Simulation summary

the reaction Ru(C2H5)Cp(CO)2* → Ru(CH3CH)Cp(CO)2* + H* on Ru(0001) precovered with 1.9 (Cp) per nm², 1.59 nm² cell | harmonic transition-state theory on rev-vdW-DF2 (remark: this method missed its lab check on clean surfaces' barriers; may be too fast, as any rise to the separated fragments isn't counted) | decadic logarithm of the forward rate coefficient in s⁻¹ at 200 °C: 9.1 | decadic logarithm of the forward rate coefficient in s⁻¹ at 300 °C: 9.8 | decadic logarithm of the forward rate coefficient in s⁻¹ at 400 °C: 10.4 | log10 γ (reaction probability per gas-phase collision with the surface, no blocking by the layer, 300 °C): 0.0
RhCl(CO)* dissociation into RhCl* and CO* on I-precovered Rh(111) (4.0 I/nm²), 1.01 nm² cell | harmonic transition-state theory on RPBE//rev-vdW-DF2 (remark: the barrier may be too high, as the path starts above the reactants' lowest state; the saddle has no imaginary mode on a rigid slab) | decadic logarithm of the forward rate coefficient in s⁻¹ at 200 °C: 5.0 | decadic logarithm of the forward rate coefficient in s⁻¹ at 300 °C: 6.3 | decadic logarithm of the forward rate coefficient in s⁻¹ at 400 °C: 7.2 | common logarithm of the rate constant of the back reaction in s⁻¹ per site, at 300 °C and unit coverages: 7.6
reaction H2* → 2 H* on Si-terminated CoSi2(111) precovered with 13.5 Si per nm², 1.12 nm² cell | harmonic transition-state theory on RPBE//rev-vdW-DF2 (remark: the saddle has no imaginary mode on a rigid slab) | decadic logarithm of the forward rate coefficient in s⁻¹ at 200 °C: 2.4 | decadic logarithm of the forward rate coefficient in s⁻¹ at 300 °C: 3.7 | decadic logarithm of the forward rate coefficient in s⁻¹ at 400 °C: 4.6 | common logarithm of the rate constant of the back reaction in s⁻¹ per site, at 300 °C and unit coverages: 1.1 | log10 of the probability of reaction per surface impingement from the gas at 300 °C: -8.9
loss of one O atom from adsorbed MoO2Br2 to the Mo(110) surface, leaving MoOBr2* and O*, at a hydrogen precoverage of 10.7 atoms per nm², 1.12 nm² cell | harmonic transition-state theory on rev-vdW-DF2 (remark: this method missed its lab check on clean surfaces' barriers; it may split as it lands; the layer rearranges into a higher form than its reference, and a lower one may exist; may be too fast, as any rise to the separated fragments isn't counted) | decadic logarithm of the forward rate coefficient in s⁻¹ at 200 °C: 7.9 | decadic logarithm of the forward rate coefficient in s⁻¹ at 300 °C: 8.7 | decadic logarithm of the forward rate coefficient in s⁻¹ at 400 °C: 9.3
the reaction cyclo[C(CHCH2)CHCHCHCH]* → cyclo[C(CHCH)CHCHCHCH]* + H* on Ir(111) | harmonic transition-state theory on optB88-vdW//rev-vdW-DF2 (remark: the same calculation in rev-vdW-DF2 missed its lab check on barriers) | decadic logarithm of the forward rate coefficient in s⁻¹ at 200 °C: 5.6 | decadic logarithm of the forward rate coefficient in s⁻¹ at 300 °C: 7.0 | decadic logarithm of the forward rate coefficient in s⁻¹ at 400 °C: 7.9 | common logarithm of the rate constant of the back reaction in s⁻¹ per site, at 300 °C and unit coverages: 7.0
the reaction AlHCl* → AlCl* + H* on Al-terminated RuAl(100) | harmonic transition-state theory on r²SCAN+rVV10//rev-vdW-DF2 (remark: the same calculation in rev-vdW-DF2 missed its lab check on barriers) | decadic logarithm of the forward rate coefficient in s⁻¹ at 200 °C: 1.0 | decadic logarithm of the forward rate coefficient in s⁻¹ at 300 °C: 3.1 | decadic logarithm of the forward rate coefficient in s⁻¹ at 400 °C: 4.6 | common logarithm of the rate constant of the back reaction in s⁻¹ per site, at 300 °C and unit coverages: 10.1
Ti(HI)(NH)* → Ti(NH)* + HI* on N/Ti-terminated TiN(100) | harmonic transition-state theory on rev-vdW-DF2 (remark: this method missed its lab check on barriers) | decadic logarithm of the forward rate coefficient in s⁻¹ at 200 °C: 8.1 | decadic logarithm of the forward rate coefficient in s⁻¹ at 300 °C: 9.0 | decadic logarithm of the forward rate coefficient in s⁻¹ at 400 °C: 9.5 | common logarithm of the rate constant of the back reaction in s⁻¹ per site, at 300 °C and unit coverages: 12.9
reaction Cu(hfac)* + O* → Cu* + CF3C(O)2CHC(CF3)O* on Cu(111), hfac: hexafluoroacetylacetonate | harmonic transition-state theory on rev-vdW-DF2 (remark: this method missed its lab check on barriers; the saddle is only one stage's, and another may be higher; DFT didn't follow the whole path) | log10 of the forward reaction rate per site in s⁻¹ at unit coverages and 200 °C: 5.5 | log10 of the forward reaction rate per site in s⁻¹ at unit coverages and 300 °C: 6.5 | log10 of the forward reaction rate per site in s⁻¹ at unit coverages and 400 °C: 7.3 | common logarithm of the rate constant of the back reaction in s⁻¹ per site, at 300 °C and unit coverages: 11.9
the reaction Mo(NH2)F* + H* → Mo(NH2)* + HF* on Mo/N-terminated β-Mo2N(001) | harmonic transition-state theory on rev-vdW-DF2 (remark: this method missed its lab check on barriers; the saddle is only one stage's, and another may be higher; DFT didn't follow the whole path) | log10 of the forward reaction rate per site in s⁻¹ at unit coverages and 200 °C: -11.3 | log10 of the forward reaction rate per site in s⁻¹ at unit coverages and 300 °C: -6.9 | log10 of the forward reaction rate per site in s⁻¹ at unit coverages and 400 °C: -3.7 | common logarithm of the rate constant of the back reaction in s⁻¹ per site, at 300 °C and unit coverages: 12.2
the reaction SiCl2SiCl3* → SiCl3* + SiCl2* on Si-terminated hexagonal MoSi2(10-11) | harmonic transition-state theory on optB88-vdW//rev-vdW-DF2 (remark: the same calculation in rev-vdW-DF2 missed its lab check on barriers) | decadic logarithm of the forward rate coefficient in s⁻¹ at 200 °C: 8.5 | decadic logarithm of the forward rate coefficient in s⁻¹ at 300 °C: 9.2 | decadic logarithm of the forward rate coefficient in s⁻¹ at 400 °C: 9.7 | common logarithm of the rate constant of the back reaction in s⁻¹ per site, at 300 °C and unit coverages: 2.7